Computed values

crystal & symmetry & case & observed & theory & theoretical E_gap [eV] \\
\hline
TiC & P3m1, no. 156 & - & - & GW (G0W0@PBE) & 0.25 \\
Sb2Se3 & Pnma, no. 62 & +1.5% uniaxial strain along [010], other dimensions held & unstrained Sb2Se3 (orthorhombic, Pnma): band gap 1.2 eV & PBE+D3(BJ) & 0.76 \\
InCu7O4 & C2/m, no. 12 & - & - & GGA-PBE & 0.54 \\
MgCu2ZnO4 & P3m1 & - & - & GGA-PBE & 0.00 \\
PbSiN2 & R3m & - & - & HSE06@PBE & 1.78 \\
YSbSe3 & Immm, no. 71 & on the lattice of BiSbSe3 & - & GGA-PBE & 0.00 \\
MnO2 & P42nm, no. 102 & - & MnO2 (β): band gap 0.26 eV (thermal gap from intrinsic conduction, intrinsic conductivity vs temperature) & GGA-PBE & 0.44 \\
CsTlPb2F6 & R3, no. 146 & - & - & LAK & 4.03 \\